Simulation summary

1. sphalerite-structure ZnO:(Na,Y) with 4.17 at.% Na and 4.17 at.% Y relative to all cations, stress-free, Zn44Na2Y2O48 SQS supercell, one configuration: DFT-r2SCAN (remark: not checked against measurements) total energy relative to the wurtzite structure 34.1 meV per formula unit
2. amorphous Ga-Zn oxide (Ga:Zn = 1:2), O atom (bonded to 1 Ga and 2 Zn; 3.92 Å from the defect) at interstitial H (charge -1; as a hydroxyl; nearest metals Zn at 2.2 Å, Zn at 2.4 Å, Zn at 2.5 Å, Zn at 2.6 Å and Zn at 2.7 Å): LAK on r²SCAN geometries (remark: such values missed their lab check; a learned potential made the glass; metals trap two of the electrons, and in HSE06 such forms are almost never as stable as charge +1; includes a lasting rearrangement of the glass) ¹⁷O quadrupole coupling constant (C_Q) 3.41 MHz
3. the reaction Al(CH2CHCH2)(C2H5)2* → Al(C2H5)2* + CH2CHCH2* on Al-terminated NiAl(100): optB88-vdW//rev-vdW-DF2 (remark: this method puts whole depositions too far uphill) reaction energy with each species adsorbed separately -0.58 eV
4. zinc-blende ZnS(110), one H2S per top Zn site, one third split into SH and H, reaction S-H* + SiH3(NiPr2) → S-SiH3* + HNiPr2 (first ligand exchange), A = 1.22 nm² per surface cell: HSE06-D3(BJ)//r²SCAN+rVV10 (remark: not checked against measurements; the reference surface relaxed to a lower form) E_ads of the unreacted molecule (negative = bound) -0.54 eV, reaction energy from separated reactants to separated products 0.38 eV, E_rxn at the most stable site found (separated products vs. separated reactants) -0.50 eV, reaction energy excluding product desorption (separated reactants to adsorbed products) -0.85 eV, desorption energy of the gaseous product 1.22 eV
5. α-quartz SiO2(0001) slab with geminal silanols at 9.7 per nm², band of the torsion of OH bonded to Si (one mode per cell) at the reacting site after the step O-H* + SiMe3(NMe2) → O-SiMe3* + HNMe2, in-plane cell area of 1.4 nm²: rev-vdW-DF2 (remark: not checked against measurements; the product may have lower forms; less sure, as it couples to atoms that were held) surface-normal component of the infrared intensity per cell 10 km/mol
6. SiH3Cl adsorbed on Si-terminated Mo3Si(110) precovered with 8.9 Si per nm², 1.35 nm² cell: rev-vdW-DF2 (remark: this method missed its lab check on clean surfaces) E_ads (negative if bound) -0.40 eV
7. monoclinic HfO2 (space group P2_1/c), barium incorporated on the hafnium sublattice neighboring an oxygen monovacancy, at the O site with 3 Hf neighbors (average distance 2.08 Å), spin moment 1 μB in the -1 charge state and 0 μB in the -2 charge state: HISS ΔQ (-1/-2) 3.07 amu^½ Å, largest shift in atomic position between the relaxed -1 and -2 charge states 0.16 Å
8. InSb (F-43m) with N on 1.56% of the Sb sites (2.3×10²⁰ cm⁻³), periodic array of neutral dopants, at the undoped r2SCAN+rVV10 lattice, no spin-orbit coupling: DFT-r2SCAN (remark: not checked against measurements; the doped cell is a semimetal) conduction electron group velocity as a fraction of the undoped band's at the filling level for one electron per dopant atom, corrected for folding by the dopant superlattice 0.95, unfolded conduction-band spectral weight at the Fermi level expected for one electron per dopant 87 %, N-derived fraction of the conduction band (CB) at the nominal Fermi level for one electron per impurity 0.6 %, projected weight of the undoped conduction band on the atom to be replaced, at the level one electron per dopant would reach 0.7 %
9. beta-Ga2O3 (space group C2/m), Zr on Ga's site next to a vacancy of O, on the Ga site with 6 O neighbours at a mean 2.00 Å and the O site with 4 Ga neighbours at a mean 2.01 Å, net spin 1 μB at charge +2 and 0 μB at charge +1, in a metastable form at charge +2 and +1: HISS (remark: one charge is never the lowest (negative U); the pair isn't bound at some charges; such values missed their lab check) Franck–Condon shift d_FC in charge state +2, from the geometry of charge state +1 1.34 eV, dimensionless Huang–Rhys coupling constant S for the defect relaxing in charge state +2 from its charge +1 geometry 45, accepting-mode phonon energy ħΩ for charge state +2, along the +2/+1 configuration coordinate 25 meV, Franck–Condon shift d_FC in charge state +1, from the geometry of charge state +2 1.35 eV, dimensionless Huang–Rhys coupling constant S for the defect relaxing in charge state +1 from its charge +2 geometry 41, accepting-mode phonon energy ħΩ for charge state +1, along the +2/+1 configuration coordinate 29 meV
10. B diffusion along the (11-24)[1-100] symmetric tilt grain boundary in hcp Ru: RPBE (remark: the same calculation in r2SCAN missed its lab check) diffusion activation energy along [1-100], including any defect formation 2.36 eV, diffusion activation energy along [22-4-3], including any defect formation 1.91 eV, activation energy in the easiest direction minus the bulk value 0.24 eV, Q_gb,min − Q_bulk + E_seg -1.87 eV
11. monoclinic (P21/c) Hf0.5Zr0.5O2 with Be on 3.12% of the cation sites and compensating vacancies on 1.56% of the O sites, clamped to the polar phase's (001) plane at -2% biaxial strain, in its own lowest orientation, one quasi-random Zr16Hf15BeO63 cell: DFT-r2SCAN (remark: not checked against measurements) relative energy with respect to the ferroelectric Pca2_1 film -47.8 meV per formula unit
12. Nb (space group Im-3m), hafnium diffusion via vacancies, on the Nb sublattice, in a pair with one Nb vacancy: DFT-r2SCAN net Bader charge of the Hf atom in the transition state 0.80 e, local magnetic moment on Hf in the transition state 0 μB, defect relaxation volume in the saddle-point configuration -4.3 Å^3, shortest Hf-Nb interatomic distance at the saddle point 2.89 Å
13. V2N (space group P-31m), C migration by the interstitial mechanism, on the way C takes a site of N and pushes that atom out, at the highest saddle for diffusion in three dimensions, C next to 6 V: DFT-r2SCAN d_min(C-V) 1.80 Å, d(C–nearest ideal V site) 1.36 Å, jump length λ of the carbon atom 2.82 Å
14. ZnEt2 adsorbed on Ge(110), with one H on each top Ge atom, molecularly adsorbed at 0.74 per nm²: r²SCAN+rVV10 (remark: not checked against measurements) adsorption energy E_ads (negative = exothermic) -0.46 eV
15. amorphous In-Ga-Zn oxide (In:Ga:Zn = 1:2:1), In atom (bonded to 5 O; 3.98 Å from the defect) at an O vacancy with one H 3.9 Å away (charge -1; as H on metal; the missing O was bonded to 2 Ga and 1 Zn; the metals nearest to the vacant site are Ga at 1.3 Å, Ga at 2.1 Å, In at 2.1 Å, Ga at 3.3 Å and Ga at 3.4 Å): HSE06 on r²SCAN geometries (remark: such values missed their lab check, which had only other elements; a learned potential made the glass; metals trap two of the electrons, and in HSE06 such forms are almost never as stable as charge +1; the sign means little, as η is near 1) ¹¹⁵In quadrupolar coupling constant C_Q -80 MHz
16. Ni diffusion along the coincidence interface of Rh(111) with Ti-terminated TiN(111), matched at 16:13 surface cells, rotated by 13.9°, TiN strained by -0.4% and -0.4%: DFT-PBEsol (remark: the same calculation in r2SCAN missed its lab check; an idealized interface; metastable, as the host can rebuild around the defect) segregation energy from the energetically most favorable site in bulk rhodium (negative if exothermic) -0.22 eV